compound & space group & case & functional & result \\
\hline
hexagonal PtTh$_{2}$P$_{2}$ & P6$_{3}$/mmc, hexagonal & - & r²SCAN & formation energy from the elements -1.62 eV per atom \\
monoclinic Ti$_{5}$Zr & C2/c, monoclinic & - & r²SCAN & plasma frequency ω$_{p}$ 2.36 eV; √⟨v_F²⟩ 2.20 ×10⁵ m/s; λ × ρ$_{0}$ 21.5 ×10⁻¹⁶ Ω m²; smallest principal plasma frequency 2.29 eV; ω$_{p}$,max 2.48 eV; ρ$_{0λ}$ along the best axis 20.3 ×10⁻¹⁶ Ω m² \\
YPd2P2 & P4/nmm & - & r²SCAN & mean ε2 over 800–2500 nm (interband only, no Drude term) 32 \\
monoclinic Pu$_{2}$CdTl$_{3}$S$_{6}$ & C2/m, monoclinic & - & r2SCAN+rVV10 & CBM effective mass 14.00 mₑ \\
rhombohedral AgTlB$_{2}$Br$_{8}$ & R$\bar{3}$, rhombohedral & - & r2SCAN+rVV10 & energy above the convex hull 10 meV atom⁻¹; atomisation energy per atom 3.10 eV per atom; density ρ 5.10 g/cc; formation energy with SOC -0.582 eV per atom \\
monoclinic C$_{3}$H$_{5}$N$_{7}$O$_{5}$ & P2$_{1}$, monoclinic & - & r2SCAN+rVV10 & C 2p PDOS per atom integrated over occupied states 2.2; normalized first moment of the occupied C 2p projected density of states about the VBM -5.51 eV; H 1s PDOS per atom integrated over occupied states 0.6; normalized first moment of the occupied H 1s projected density of states about the VBM -7.46 eV; O 2p PDOS per atom integrated over occupied states 4.5; normalized first moment of the occupied O 2p projected density of states about the VBM -2.72 eV \\
orthorhombic NiZr$_{2}$N & Cmcm, orthorhombic & - & r²SCAN & imaginary part of the interband dielectric function at 0.5 eV 66; imaginary part of the interband dielectric function at 0.75 eV 34; imaginary part of the interband dielectric function at 1 eV 25; imaginary part of the interband dielectric function at 1.25 eV 21; imaginary part of the interband dielectric function at 1.5 eV 21; imaginary part of the interband dielectric function at 2 eV 18 \\
SeO2 & Cc & - & r2SCAN+rVV10 & dE_g/dP -107 meV/GPa; calculated volumetric deformation potential of the energy gap 1.90 eV; calculated V(∂E$_{g}$^dir/∂V) 0.92 eV; B 17.8 GPa \\
SnPO4 & C2/m & - & r2SCAN with spin–orbit coupling & valence-band spin splitting 0.00 meV; valence-band spin-splitting constant 0.00 eV Å; CB spin splitting 0.00 meV; spin-splitting coefficient α for conduction electrons 0.00 eV Å \\
tetragonal Pt$_{2}$RhW & I$\bar{4}$m2, tetragonal & - & r²SCAN & average QTAIM atomic volume of W 12.9 Å³; average QTAIM atomic volume of Rh 14.1 Å³; average QTAIM atomic volume of Pt 16.2 Å³ \\
hexagonal Y$_{10}$Ge$_{3}$Bi$_{3}$ & P$\bar{6}$2m, hexagonal & - & r²SCAN & electric field gradient V$_{zz}$ at Ge 6.23 ×10²¹ V/m²; Ge-site field-gradient asymmetry parameter 0.22; absolute value of eQV_zz/h at the germanium nucleus 29.5 MHz; max. NQR freq. (Ge) 4.90 MHz; electric field gradient V$_{zz}$ at Bi 21.7 ×10²¹ V/m²; Bi-site field-gradient asymmetry parameter 0.24 \\
hexagonal NaRbCsAs & P6$_{3}$mc, hexagonal & - & r2SCAN+rVV10 & formation energy from the elements -0.48 eV per atom \\
Ti2Ge & Pnma & - & r²SCAN & magnetization M 0.00 μB per atom \\
hexagonal ytterbium dihydride & P6$_{3}$/mmc, hexagonal & - & r²SCAN & real part of the dielectric function at 633 nm 5.0; absorptive part ε$_{2}$ of the complex permittivity for 633 nm light 9.1 \\
triclinic Ca$_{4}$Li$_{2}$Si$_{4}$O$_{13}$ & P$\bar{1}$, triclinic & - & r²SCAN & mean Bader charge on lithium atoms 0.90 e; mean Bader charge on calcium atoms 1.62 e; mean Bader charge on silicon atoms 3.31 e; mean Bader charge on oxygen atoms -1.66 e \\
hexagonal Ni$_{2}$SbTe & P$\bar{6}$m2, hexagonal & - & r²SCAN & DOS(E$_{F}$) 0.59 per eV per atom \\
triclinic BiN$_{3}$S$_{4}$Cl$_{4}$ & P$\bar{1}$, triclinic & - & r2SCAN+rVV10 & 24 component of the elastic stiffness tensor in Voigt notation -1.2 GPa; 25 component of the elastic stiffness tensor in Voigt notation -1.4 GPa; 26 component of the elastic stiffness tensor in Voigt notation 0.5 GPa; 34 component of the elastic stiffness tensor in Voigt notation -0.1 GPa; 35 component of the elastic stiffness tensor in Voigt notation -1.3 GPa; 36 component of the elastic stiffness tensor in Voigt notation 0.5 GPa \\
orthorhombic Pr$_{3}$NS$_{3}$ & Pnma, orthorhombic & - & r²SCAN & CBM effective mass 0.56 mₑ \\
rhombohedral Ni$_{3}$TiSb$_{2}$P$_{6}$O$_{24}$ & R3, rhombohedral & Mössbauer hyperfine parameters of 121Sb & r²SCAN & average Mössbauer isomer shift (IS) referenced to InSb -1.79 mm/s \\
rhombohedral MnSrLi$_{2}$Cl$_{6}$ & R3, rhombohedral & - & r2SCAN+U & manganese site moment 4.52 μB \\
tetragonal SnAu$_{2}$Ca$_{5}$ & I4/mcm, tetragonal & - & r²SCAN & imaginary part of the interband dielectric function at 3 eV 5.2; imaginary part of the interband dielectric function at 5 eV 5.5 \\
Ni2TiTe3 & P21/m & - & r2SCAN+rVV10 & calculated energy gap including spin-orbit interaction 0.00 eV \\
monoclinic SnBa$_{2}$GeN & P2$_{1}$/m, monoclinic & - & r2SCAN+rVV10 & Ge 4s PDOS per atom integrated over occupied states 1.4; occupied Ge 4s band center relative to the Fermi level -9.02 eV; Ge 4p PDOS per atom integrated over occupied states 2.6; occupied Ge 4p band center relative to the Fermi level -3.21 eV; N 2p PDOS per atom integrated over occupied states 4.4; occupied N 2p band center relative to the Fermi level -2.90 eV \\
orthorhombic Ru$_{5}$V$_{3}$ & Pbam, orthorhombic & - & r²SCAN & σ$_{abs}$/V for a small spherical nanoparticle in water at λ = 400–700 nm 5.4 μm²/μm³; σ$_{abs}$/V for a small spherical nanoparticle in water at λ = 700–1350 nm 2.0 μm²/μm³ \\